Simulation summary

the reaction CCHCHCHCHC* → CCHCHCHCC* + H* on Ir(111)
functional: harmonic transition-state theory on RPBE//rev-vdW-DF2
log10 of the forward rate constant in s⁻¹ (200 °C): 1.8
log10 of the forward rate constant in s⁻¹ (300 °C): 4.0
log10 of the forward rate constant in s⁻¹ (400 °C): 5.5
log10 of the backward rate constant in s⁻¹ (300 °C, per site at unit coverages): 3.0

reaction Ta((CH3)3CN)(N(CH3)2)2N* → Ta((CH3)3CN)(N(CH3)2)2* + N* on N-terminated ε-TaN(10-11)
functional: harmonic transition-state theory on optB88-vdW//rev-vdW-DF2
remark: the same calculation in rev-vdW-DF2 missed its lab check on barriers; no saddle was found on the path
log10 of the forward rate constant in s⁻¹ (200 °C): 5.0
log10 of the forward rate constant in s⁻¹ (300 °C): 6.2
log10 of the forward rate constant in s⁻¹ (400 °C): 7.1
log10 of the backward rate constant in s⁻¹ (300 °C, per site at unit coverages): 4.8

elementary step CH2CHCCH2* + * → CH2CHCCH* + H* on Rh(211)
functional: harmonic transition-state theory on r2SCAN+rVV10//rev-vdW-DF2
remark: the same calculation in rev-vdW-DF2 missed its lab check on barriers; the slab's lower magnetic state isn't used
log10 of the forward rate constant in s⁻¹ (200 °C): 11.4
log10 of the forward rate constant in s⁻¹ (300 °C): 11.7
log10 of the forward rate constant in s⁻¹ (400 °C): 11.9
log10 of the backward rate constant in s⁻¹ (300 °C, per site at unit coverages): 5.2

elementary step SiH2I2* + * → SiH2I* + I* on Mo(111)
functional: harmonic transition-state theory on RPBE//rev-vdW-DF2
remark: it probably has a faster way to split; no saddle, as the path falls straight to the products; a reactant or product has no intact minimum; further bonds break past the saddle
log10 of the forward rate constant in s⁻¹ (200 °C): 12.3
log10 of the forward rate constant in s⁻¹ (300 °C): 12.4
log10 of the forward rate constant in s⁻¹ (400 °C): 12.5
log10 of the reaction probability per collision from the gas (300 °C): -2.2

elementary step SiCl3N(C(CH3)(NCH3))(CH3)* → SiCl3* + Me-amd* over Si-terminated IrSi(011) in the b < a < c setting, Me-amd: N,N'-dimethylacetamidinate
functional: harmonic transition-state theory on r2SCAN+rVV10//rev-vdW-DF2
remark: the same calculation in rev-vdW-DF2 missed its lab check on barriers; a lower, chelated state may have been missed; only an estimate, as no saddle converged
log10 of the forward rate constant in s⁻¹ (200 °C): 5.1
log10 of the forward rate constant in s⁻¹ (300 °C): 6.5
log10 of the forward rate constant in s⁻¹ (400 °C): 7.5

reaction Ru(EtCp)(dmpd)* → Ru(EtCp)* + dmpd* on Ru(10-15), dmpd: 2,4-dimethylpentadienyl
functional: harmonic transition-state theory on rev-vdW-DF2
remark: this method missed its lab check on barriers; the barrier may be far too high, as the path may not begin at the reactant's lowest pose
log10 of the forward rate constant in s⁻¹ (200 °C): 6.7
log10 of the forward rate constant in s⁻¹ (300 °C): 7.7
log10 of the forward rate constant in s⁻¹ (400 °C): 8.5
log10 of the backward rate constant in s⁻¹ (300 °C, per site at unit coverages): -13.6
log10 of the reaction probability per collision from the gas (300 °C): 0.0

the reaction MoO2Cl2* + H* → MoO2Cl* + HCl* on Mo/Si-terminated tetragonal MoSi2(110)
functional: harmonic transition-state theory on optB88-vdW//rev-vdW-DF2
remark: the same calculation in rev-vdW-DF2 missed its lab check on barriers; probably too high; only an estimate, as no saddle converged
log10 of the forward rate constant in s⁻¹ (200 °C, per site at unit coverages): -3.3
log10 of the forward rate constant in s⁻¹ (300 °C, per site at unit coverages): -0.1
log10 of the forward rate constant in s⁻¹ (400 °C, per site at unit coverages): 2.2
log10 of the backward rate constant in s⁻¹ (300 °C, per site at unit coverages): 10.4

the reaction TiBr2* → TiBr* + Br* on Al-terminated Al3Ti(110)
functional: harmonic transition-state theory on rev-vdW-DF2
remark: this method missed its lab check on barriers; the program warned about an electronic state
log10 of the forward rate constant in s⁻¹ (200 °C): 4.7
log10 of the forward rate constant in s⁻¹ (300 °C): 6.1
log10 of the forward rate constant in s⁻¹ (400 °C): 7.0
log10 of the backward rate constant in s⁻¹ (300 °C, per site at unit coverages): 11.3

CH3NH* → CH2NH* + H* on Al/Sc-terminated Al3Sc(111)
functional: harmonic transition-state theory on optB88-vdW//rev-vdW-DF2
remark: the same calculation in rev-vdW-DF2 missed its lab check on barriers
log10 of the forward rate constant in s⁻¹ (200 °C): 4.1
log10 of the forward rate constant in s⁻¹ (300 °C): 5.6
log10 of the forward rate constant in s⁻¹ (400 °C): 6.6
log10 of the backward rate constant in s⁻¹ (300 °C, per site at unit coverages): 3.9

the reaction C2H4* → 2 CH2* on Co(0001)
functional: harmonic transition-state theory on RPBE//rev-vdW-DF2
log10 of the forward rate constant in s⁻¹ (200 °C): 2.3
log10 of the forward rate constant in s⁻¹ (300 °C): 4.2
log10 of the forward rate constant in s⁻¹ (400 °C): 5.5
log10 of the backward rate constant in s⁻¹ (300 °C, per site at unit coverages): 8.7
log10 of the reaction probability per collision from the gas (300 °C): -10.1

formation of CF3C(O)CC(CF3)O* and H* from an adsorbed hfac ligand on the Cu(111) facet, hfac: hexafluoroacetylacetonate
functional: harmonic transition-state theory on optB88-vdW//rev-vdW-DF2
remark: the same calculation in rev-vdW-DF2 missed its lab check on barriers
log10 of the forward rate constant in s⁻¹ (200 °C): 0.6
log10 of the forward rate constant in s⁻¹ (300 °C): 2.6
log10 of the forward rate constant in s⁻¹ (400 °C): 4.1
log10 of the backward rate constant in s⁻¹ (300 °C, per site at unit coverages): 6.5

the reaction SiBr2N(CH3)2* → N(CH3)2* + SiBr2* on Si-terminated C49-TiSi2(021) (axes a < c < b)
functional: harmonic transition-state theory on rev-vdW-DF2
remark: this method missed its lab check on barriers
log10 of the forward rate constant in s⁻¹ (200 °C): 9.5
log10 of the forward rate constant in s⁻¹ (300 °C): 10.1
log10 of the forward rate constant in s⁻¹ (400 °C): 10.6
log10 of the backward rate constant in s⁻¹ (300 °C, per site at unit coverages): 7.1

reaction Cu(hfac)(vtms)* → Cu(CF3C(O)CC(CF3)O)(vtms)* + H* on Al-terminated θ-CuAl2(001), hfac: hexafluoroacetylacetonate, vtms: vinyltrimethylsilane, SiC5H12
functional: harmonic transition-state theory on r2SCAN+rVV10//rev-vdW-DF2
remark: the same calculation in rev-vdW-DF2 missed its lab check on barriers; it probably has a faster way to split
log10 of the forward rate constant in s⁻¹ (200 °C): -3.2
log10 of the forward rate constant in s⁻¹ (300 °C): -0.4
log10 of the forward rate constant in s⁻¹ (400 °C): 1.6
log10 of the backward rate constant in s⁻¹ (300 °C, per site at unit coverages): 3.0
log10 of the reaction probability per collision from the gas (300 °C): 0.0

the reaction SiCl3N(CH3)2* → N(CH3)2* + SiCl3* on Ni/Si-terminated NiSi(111)
functional: harmonic transition-state theory on optB88-vdW//rev-vdW-DF2
remark: the same calculation in rev-vdW-DF2 missed its lab check on barriers; only an estimate, as no saddle converged; further bonds break past the saddle
log10 of the forward rate constant in s⁻¹ (200 °C): 3.7
log10 of the forward rate constant in s⁻¹ (300 °C): 5.4
log10 of the forward rate constant in s⁻¹ (400 °C): 6.5
log10 of the backward rate constant in s⁻¹ (300 °C, per site at unit coverages): -6.2
log10 of the reaction probability per collision from the gas (300 °C): -6.7

CH3CHNCH3* → CH3CNCH3* + H* on Al/Ir-terminated IrAl(110)
functional: harmonic transition-state theory on rev-vdW-DF2
remark: this method missed its lab check on barriers
log10 of the forward rate constant in s⁻¹ (200 °C): 9.3
log10 of the forward rate constant in s⁻¹ (300 °C): 10.1
log10 of the forward rate constant in s⁻¹ (400 °C): 10.7
log10 of the backward rate constant in s⁻¹ (300 °C, per site at unit coverages): 2.4
log10 of the reaction probability per collision from the gas (300 °C): 0.0

CH2CHCH dissociation into C2H2 and CH2 on the Ni-terminated (100) surface of δ-Ni2Si (lattice axes b < a < c)
functional: harmonic transition-state theory on rev-vdW-DF2
remark: this method missed its lab check on barriers; the surface itself rearranges
log10 of the forward rate constant in s⁻¹ (200 °C): 0.7
log10 of the forward rate constant in s⁻¹ (300 °C): 2.7
log10 of the forward rate constant in s⁻¹ (400 °C): 4.2
log10 of the backward rate constant in s⁻¹ (300 °C, per site at unit coverages): 7.2